HSE06 predicts that HfMoGe (Pnma) (remark: doubtful: it includes the strain energy of another functional's geometry) has an E$_{f}$ of -0.63 eV per atom.

LDA gives ZrPtSi (Pnma) a calculated band gap of 0.00 eV.